{"formula": "Rb2TeO2F4", "sg": "I4/m", "xc": "r2SCAN meta-GGA", "electron effective mass [m0]": 0.88}
{"formula": "Ni₅CuGe₂", "sg": "No. 55", "case": "bismuth dopant on a germanium site, substituted fraction x = 1/8", "xc": "HSE06 hybrid DFT", "electronic DOS in a window of about ±0.4 eV centered on the Fermi energy [states/eV per atom]": 0.347}
{"formula": "Y₅SiSe₅", "sg": "No. 12", "case": "(010) slab, thickness t = 8.5 Å", "xc": "GGA-PBEsol", "E_vac − E_F [eV]": 3.46}
{"formula": "L10 manganese aluminum", "expt.": "MnAl (τ, P4/mmm): ordered moment = 1.94 μB (for Mn)", "xc": "DFT-LDA", "electronic DOS in a window of about ±0.4 eV centered on the Fermi energy [states/eV per atom]": 0.655, "near-E_F spin polarization [%]": -33.12, "maximum local spin moment [μ_B]": 2.403}
{"formula": "TaOCl2Br", "sg": "C2/m", "case": "Se substituting for Cl (2-fold site), 1 in 12", "xc": "rVV10", "total spin moment per cell [μ_B]": 1, "maximum local spin moment [μ_B]": 0.632}
{"formula": "MoVC₂", "sg": "No. 164", "xc": "r2SCAN-L", "remark": "doubtful: it includes the strain energy of another functional's geometry", "enthalpy of formation [eV atom⁻¹]": -0.15}
{"formula": "V₄CP₂N", "sg": "No. 164", "xc": "DFT-LDA", "electronic DOS in a window of about ±0.4 eV centered on the Fermi energy [states/eV per atom]": 0.635}
{"formula": "ordered Sc₀.₄Ga₀.₂Al₀.₄N", "sg": "No. 160", "case": "cadmium dopant on an aluminum site (site 2 of 2), substituted fraction x = 1/8", "xc": "optB86b-vdW", "remark": "doubtful: the moment doesn't fit the electron count, so bands are partly filled on this k-mesh", "total spin moment per cell [μ_B]": 0.570, "maximum local spin moment [μ_B]": 0.049}
{"formula": "ScMo₂Fe₉", "sg": "No. 166", "case": "neutral scandium-on-molybdenum antisite, 36-site supercell, all Δμ = 0 relative to the elemental phases", "xc": "r2SCAN meta-GGA", "remark": "doubtful: it includes the strain energy of another functional's geometry", "defect formation enthalpy ΔH_f [eV]": -0.55}
{"formula": "YbZnPb", "case": "(10-10) film, about 8 Å thick, with Hg for the outermost Zn", "xc": "GGA-PBEsol", "avg. NN distance r_NN [angstrom]": 2.981, "thickness between the outermost atoms [angstrom]": 7.382, "minimum distance d_min from a substitution site to any atom in the rest of the slab [angstrom]": 3.120}
{"formula": "ordered Sn₀.₂₅Ge₀.₇₅S₀.₅Te₀.₅", "sg": "No. 6", "case": "phosphorus dopant on a sulfur site (5-fold site), substituted fraction x = 1/8", "xc": "r2SCAN meta-GGA", "ΔE_sub [eV]": 1.11}
{"formula": "Rb₄Zn₂PbSn", "sg": "No. 38", "xc": "GGA-PBEsol", "cell volume per atom [Å³/atom]": 38.5}
{"formula": "Ti₂CrCo", "sg": "No. 123", "case": "(110) slab, thickness t = 8.4 Å", "xc": "r2SCAN meta-GGA", "avg. NN distance r_NN [angstrom]": 2.516, "film thickness (nucleus to nucleus) [angstrom]": 6.477, "minimum nearest-neighbour distance [angstrom]": 2.431}
{"formula": "Au3SnBi2", "sg": "Fmmm", "xc": "HSE06 hybrid DFT", "electronic DOS in a window of about ±0.4 eV centered on the Fermi energy [states/eV per atom]": 0.384}
{"formula": "Rh₅Cu", "sg": "No. 12", "xc": "BEEF-vdW", "electronic DOS in a window of about ±0.2 eV centered on the Fermi energy [states/eV per atom]": 1.613}
{"formula": "Pd₄Cu₃Sn₂", "sg": "No. 12", "case": "neutral missing palladium atom (next to 4 Cu, 4 Pd and 4 Sn), 36-site supercell, all Δμ = 0 relative to the elemental phases", "xc": "r2SCAN+D3(BJ)-ATM", "defect formation enthalpy ΔH_f [eV]": 1.26}